Calculated properties

one V atom on a free-standing pristine MoTe2 monolayer with the trigonal prismatic 1H structure, transition-state structure for through-plane migration across the sheet by r²SCAN+rVV10 => energy required to deform the sheet 2.62 eV
tellurium-doped Si3Ge (P-4m2) containing 7.5×10²⁰ cm⁻³ of substitutional Te_Si (2.08% of that sublattice), ordered alloy, periodic array of neutral dopants, site beside 2 Si and 2 Ge, at the undoped r2SCAN lattice, site symmetry mm2, no spin-orbit coupling by LAK on r²SCAN geometries (remark: the same calculation in HSE06 missed its lab check; another form is close in energy, and other methods may prefer it) => calculated energy gap change of the dopant-free host with an equal number of excess electrons in a homogeneous neutralizing background 0.002 eV
MgCp2 adsorbed on amorphous SiO2 with 4.1 OH per nm², intact molecule, surface coverage 0.69 nm^-2 by rev-vdW-DF2//r²SCAN+rVV10 (remark: the same calculation in r2SCAN+rVV10 missed its lab check; partly dissociated, with a bond stretched by over 18%; one small patch, and a learned potential made the glass; the surface is metastable, as it has a lower form) => electronic adsorption energy ΔE_ads, exothermic negative -0.83 eV
added ruthenium atom in amorphous SiOₓ at x = 1.5, E_F = E_CBM − E_g/2 by HSE06 on r²SCAN geometries (remark: not checked against measurements; the glass is a bond-switching model) => stable charge state q 0.00 e
gaseous SnMe3(CH2SiMe3), name: trimethyl(trimethylsilylmethyl)tin by r²SCAN-D4//ωB97X-D3(BJ) (remark: not checked against measurements) => ionization energy without geometry relaxation 8.56 eV, AIE 7.94 eV
elementary step *CuCl → *Cu + *Cl on Cu(111) by harmonic transition-state theory on optB88-vdW//rev-vdW-DF2 (remark: the same calculation in rev-vdW-DF2 missed its lab check on barriers; it probably has a faster way to split) => log10(k_f/s⁻¹) at 200 °C 10.5, log10(k_f/s⁻¹) at 300 °C 10.8, log10(k_f/s⁻¹) at 400 °C 11.0, log10 of the site-normalized backward rate constant in s⁻¹ at unit coverages, 300 °C 11.5, common logarithm of the reaction probability per molecule striking the surface from the gas at 300 °C 0.0
gas-phase dissociation GaMe(OH2) → GaMe + H2O by ωB97M-V//ωB97X-D3(BJ) (remark: not checked against measurements) => BDE at 0 K 0.20 eV
gaseous SnH2Me2 by PBE0-D3(BJ) => R(Sn-H), central atom-ligand 1.716 Å, R(Sn-C), central atom-ligand 2.144 Å, IAO partial charge of the central Sn atom 0.87 e, atoms-in-molecules (AIM) charge of the central Sn atom 1.49 e
4H-carborundum (space group #186), substitutional B impurity at the C site, 4H, site C_k, charge 0, 2S = 1 by r²SCAN (remark: rough, as its electronic state depends on the k-points) => B off-site displacement Δr 0.05 Å
polar orthorhombic (Pca21) Hf0.5Zr0.5O2 with Ge on 9.38% of the cation sites, stress-free, one quasi-random Zr15Hf14Ge3O64 cell, uniform polarization reversal with oxygen crossing the cation planes, through Pbcm by LDA (remark: the same calculation in r2SCAN+rVV10 missed its lab check; real films switch at far lower fields) => intrinsic E_c from the steepest slope of the path (forward) 18.9 MV/cm, E_c,int from the path's maximum slope, backward direction 19.2 MV/cm
amorphous InGaZnO4 of low density (5.24 g/cm³), O atom (neighbours Ga at 1.82 Å (which has 4 O), Zn at 2.03 Å (3 O), In at 2.12 Å (5 O); 3.04 Å from the defect) at an O vacancy (charge +1; the missing O was bonded to 1 Ga and 2 Zn; nearest metals Ga at 1.5 Å, Zn at 1.8 Å, Zn at 2.1 Å, Zn at 3.4 Å and Ga at 3.6 Å) by LAK on r²SCAN geometries (remark: not checked against measurements; a learned potential made the glass; this form is never the stable one in HSE06) => A_iso(¹⁷O) -84.0 MHz, ¹⁷O hyperfine tensor eigenvalue closest to zero -73.0 MHz, intermediate-magnitude ¹⁷O A-tensor principal component -74.0 MHz, largest-magnitude ¹⁷O A-tensor principal component -105 MHz
oxygen vacancy in amorphous In–Zn–O (In:Zn = 2:1), N = 168 atoms, sample 8 by DD-PBE0 + transition-state theory with r²SCAN prefactors (remark: a learned potential made the glass; not checked against measurements; the highest saddle's energy is only estimated; corrected for the glass's own relaxation) => lg(D / cm² s⁻¹) at 100 °C for q = +2 -21.8, lg(D / cm² s⁻¹) at 200 °C for q = +2 -17.0, lg(D / cm² s⁻¹) at 300 °C for q = +2 -13.9, lg(D / cm² s⁻¹) at 400 °C for q = +2 -11.8